Simulation summary

According to B2GP-PLYP-D3(BJ)//ωB97X-D3(BJ), gas-phase negative ion formation via e⁻ + NbO$_{2}$ → NbO⁻ + O (remark: not checked against measurements; spin-contaminated) has a thermochemical threshold energy at 0 K of 5.71 eV.

According to ωB97M-V//ωB97X-D3(BJ), the gas-phase dissociative electron attachment e⁻ + PdCp(OH) → Pd(OH)⁻ + Cp (remark: not checked against measurements; a ground state's spin is unsure) has a thermochemical threshold energy at 0 K of 0.87 eV.

According to ωB97M-V//ωB97X-D3(BJ), the gas-phase dissociative ionization e⁻ + GeH3(iPr) → GeH2(iPr) + H⁺ + 2 e⁻ (remark: not checked against measurements) has a thermochemical threshold energy at 0 K of 17.02 eV.

At the B2GP-PLYP-D3(BJ)//ωB97X-D3(BJ) level, the gas-phase dissociative ionization e⁻ + AlMe2(Me-amd) → AlMe2 + Me-amd⁺ (rearranged) + 2 e⁻ (Me-amd: N,N'-dimethylacetamidinato) (remark: not checked against measurements) shows a thermochemical threshold energy at 0 K of 13.33 eV.

At the PBE0-D3(BJ)//ωB97X-D3(BJ) level, the gas-phase dissociative ionization e⁻ + MoCp → Mo + Cp⁺ + 2 e⁻ (remark: not checked against measurements) shows a thermochemical threshold energy at 0 K of 10.45 eV.

At the r2SCAN-D4//ωB97X-D3(BJ) level, the gas-phase dissociative electron attachment e⁻ + Zn(OH)(dmap) → Zn(OH)⁻ + dmap (dmap: 1-dimethylamino-2-propoxo) (remark: not checked against measurements) shows a thermochemical threshold energy at 0 K of 2.42 eV.

At the PBE0-D3(BJ)//ωB97X-D3(BJ) level, the electron-attachment-induced cleavage of vapor-phase C$_{2}$H$_{5}$F into neutral C$_{2}$H$_{5}$ and the atomic fluorine anion (parent molecule: fluoroethane) (remark: not checked against measurements) shows a thermochemical threshold energy at 0 K of 1.47 eV.

According to B2GP-PLYP-D3(BJ)//ωB97X-D3(BJ), the gas-phase dissociative ionization e⁻ + TiCl(NMe2)2 → Ti(NMe2)2⁺ + Cl + 2 e⁻ (remark: not checked against measurements) has a thermochemical threshold energy at 0 K of 10.83 eV.

At the ωB97M-V//ωB97X-D3(BJ) level, the electron-induced cleavage of a free Pb(OH)$_{2}$ molecule into neutral Pb(OH), the OH⁺ fragment ion and 2 outgoing electrons (remark: not checked against measurements) shows a thermochemical threshold energy at 0 K of 16.34 eV.

According to r2SCAN-D4//ωB97X-D3(BJ), the gas-phase dissociative ionization e⁻ + MoEtCl4 → MoCl4⁺ + C2H5 + 2 e⁻ (remark: not checked against measurements) has a thermochemical threshold energy at 0 K of 9.49 eV.

At the CCSD(T)//ωB97X-D3(BJ) level, the gas-phase dissociative ionization e⁻ + Ge(OMe)3 → Ge(OMe)2⁺ (rearranged) + OCH3 + 2 e⁻ (remark: not checked against measurements) shows a thermochemical threshold energy at 0 K of 10.56 eV.

At the r2SCAN-D4//ωB97X-D3(BJ) level, dissociative electron ionisation of isolated Mo(CO)3(PF3) (products: Mo(CO)2(PF3), CO⁺, 2 e⁻) (remark: not checked against measurements) shows a thermochemical threshold energy at 0 K of 15.58 eV.

According to CCSD(T)//ωB97X-D3(BJ), the electron-induced cleavage of a free GeH$_{3}$(OH) molecule into neutral GeH$_{3}$, the OH⁺ fragment ion and 2 outgoing electrons (remark: not checked against measurements) has a thermochemical threshold energy at 0 K of 17.20 eV.

According to B2GP-PLYP-D3(BJ)//ωB97X-D3(BJ), the gas-phase dissociative ionization e⁻ + BeMe2 → BeMe + CH3⁺ + 2 e⁻ (remark: not checked against measurements) has a thermochemical threshold energy at 0 K of 13.66 eV.

According to r2SCAN-D4//ωB97X-D3(BJ), the electron-attachment-induced cleavage of vapor-phase GeF$_{3}$Cl into neutral GeF$_{2}$Cl and the atomic fluorine anion (remark: not checked against measurements) has a thermochemical threshold energy at 0 K of 1.83 eV.

According to PBE0-D3(BJ)//ωB97X-D3(BJ), the electron-induced cleavage of a free Fe(CO)$_{3}$(PH$_{3}$) molecule into neutral Fe(CO)$_{2}$(PH$_{3}$), the CO⁺ fragment ion and 2 outgoing electrons (remark: not checked against measurements; the double hybrid and the other functionals disagree; a ground state's spin is unsure) has a thermochemical threshold energy at 0 K of 15.54 eV.

At the B2GP-PLYP-D3(BJ)//ωB97X-D3(BJ) level, the gas-phase dissociative ionization e⁻ + TiCp(OH) → TiCp + OH⁺ + 2 e⁻ (remark: not checked against measurements; a ground state's spin is unsure) shows a thermochemical threshold energy at 0 K of 18.46 eV.

According to B2GP-PLYP-D3(BJ)//ωB97X-D3(BJ), the gas-phase dissociative electron attachment e⁻ + Ti(SMe)4 → Ti(SMe)3⁻ (rearranged) + SMe (remark: not checked against measurements) has a thermochemical threshold energy at 0 K of 2.14 eV.

At the CCSD(T)//ωB97X-D3(BJ) level, the gas-phase dissociative ionization e⁻ + ZnMe(SiH3) → Zn(SiH3) + CH3⁺ + 2 e⁻ (remark: not checked against measurements) shows a thermochemical threshold energy at 0 K of 12.92 eV.

At the ωB97M-V//ωB97X-D3(BJ) level, the gas-phase DEA channel Ir(C$_{2}$H$_{4}$) + e⁻ → Ir⁻ + C$_{2}$H$_{4}$ (remark: not checked against measurements) shows a thermochemical threshold energy at 0 K of 0.51 eV.

According to B2GP-PLYP-D3(BJ)//ωB97X-D3(BJ), the gas-phase dissociative electron attachment e⁻ + IrCl(PF3)2 → IrCl(PF3)⁻ + PF3 (remark: not checked against measurements; includes a large, rough spin-orbit shift) has a thermochemical threshold energy at 0 K of -0.66 eV.

At the B2GP-PLYP-D3(BJ)//ωB97X-D3(BJ) level, the fragmentation of gaseous CF3OCHF2 into CHF2O and CF3⁻ upon electron capture (parent molecule: difluoromethyl trifluoromethyl ether) (remark: not checked against measurements) shows a thermochemical threshold energy at 0 K of 2.70 eV.

According to r2SCAN-D4//ωB97X-D3(BJ), the electron-attachment-induced cleavage of vapor-phase IrOF$_{4}$ into neutral IrOF$_{3}$ and the atomic fluorine anion (remark: not checked against measurements) has a thermochemical threshold energy at 0 K of -0.38 eV.

At the r2SCAN-D4//ωB97X-D3(BJ) level, the gas-phase EI fragmentation pathway Ni(C$_{2}$H$_{4}$)(CO)$_{3}$ + e⁻ → [Ni(C$_{2}$H$_{4}$)(CO)$_{2}$]⁺ + CO + 2e⁻ (remark: not checked against measurements; the double hybrid and the other functionals disagree) shows a thermochemical threshold energy at 0 K of 9.31 eV.